reaction HfH(cyclo[CCHCHCHCH])CpCl* → HfH(cyclo[CCHCHCHCH])(Cp)* + Cl* on Hf/N-terminated HfN(100)
functional: rev-vdW-DF2
remark: this method puts whole depositions too far uphill
reaction energy with each species adsorbed separately: 0.09 eV

densified SiO2 glass, reaction Si-O + HCl → Si-Cl + H-O of one molecule with one Si-O bond, for one 1.65 Å Si–O bond chosen for its low-energy transition state, attacked Si coordinated by 4 O, leaving O by 2 Si, Si–O–Si angle 116°
functional: rev-vdW-DF2 on r2SCAN+rVV10 geometries
remark: the same calculation in r2SCAN+rVV10 missed its lab check on reaction energies; the glass is a bond-switching model
Δ_rE relative to the infinitely separated molecule and glass, negative if exoergic: 0.65 eV

the reaction CH3C* → CH2C* + H* on Ir(100)
functional: RPBE//rev-vdW-DF2
remark: not checked against measurements
reaction energy with each species adsorbed separately: 0.24 eV

the reaction CH3NNH* → CH3NN* + H* on Pt(111)
functional: optB88-vdW//rev-vdW-DF2
remark: not checked against measurements
reaction energy with each species adsorbed separately: -0.26 eV

the reaction RuCl2(CO)3* → RuCl2(CO)2* + CO* on Al/Ru-terminated RuAl(110)
functional: rev-vdW-DF2
remark: this method puts whole depositions too far uphill
reaction energy with each species adsorbed separately: -0.78 eV

the reaction Ru(Me-amd)2(CO)2* + O* → Ru(Me-amd)(CO)2* + CH3NC(CH3)(O)NCH3* on Ru(0001), Me-amd: N,N'-dimethylacetamidinate
functional: rev-vdW-DF2
remark: this method puts whole depositions too far uphill; a ligand is bound by another atom than usual
reaction energy with each species adsorbed separately: 0.58 eV

surface decomposition of SiCl2I2* to SiClI2* + Cl* on the Si termination of Mo5Si3(110)
functional: rev-vdW-DF2
remark: not checked against measurements
reaction energy with each species adsorbed separately: -1.81 eV

porous organosilicate glass (SiCOH) with a CH3:Si ratio of 2:3 (Si27C18O45H54 model), reaction Si-CH3 + H2S → Si-SH + CH4 of one molecule with one Si-CH3 bond, lowest value found among bonds of this type
functional: PBE0-D3(BJ) on r2SCAN+rVV10 geometries
remark: the same calculation in r2SCAN+rVV10 missed its lab check on reaction energies; the glass is a bond-switching model
ΔE_r (free gas + empty glass → reacted glass + free gaseous byproduct, < 0 if favorable): -0.74 eV

the reaction AlH(EtCp)* → AlH* + (EtCp)* on Al-terminated Ni2Al3(10-11)
functional: rev-vdW-DF2
remark: this method puts whole depositions too far uphill
reaction energy with each species adsorbed separately: -0.77 eV

otherwise H-covered Ge(001)-2×1, reaction Ga(CH3)2* + H* → GaCH3* + CH4(g) (elimination from an adsorbed fragment; the group's CH3 leaves with the other site's H) at the two atoms of one dimer (Ge-Ga(CH3)2 and Ge-H), 2.56 nm² cell
functional: r2SCAN+rVV10
remark: not checked against measurements
ΔE_rxn (separated products): 0.59 eV
energy of reaction to the adsorbed products (desorption not included): 0.41 eV
E_des (product): 0.18 eV

surface decomposition of Al(CH3)2Cl* to Al(CH3)2* + Cl* on the Al termination of NiAl(100)
functional: rev-vdW-DF2
remark: this method puts whole depositions too far uphill
reaction energy with each species adsorbed separately: -0.19 eV

non-crystalline AlN, reaction Al-N + CH3OH → Al-OCH3 + H-N of one molecule with one Al-N bond, for one 1.86 Å bond chosen for a low-energy transition state, attacked Al bonded to 4 N, leaving N bonded to 4 Al at 86°, 107° and 162° to that bond
functional: PBE0-D3(BJ) on r2SCAN+rVV10 geometries
remark: the same calculation in r2SCAN+rVV10 missed its lab check on reaction energies; a learned potential made the glass; other bonds change too; the search is unsure in glasses with a metal; the molecule falls apart with no barrier; the attacked bond doesn't fully break
Δ_rE relative to the infinitely separated molecule and glass, negative if exoergic: 1.37 eV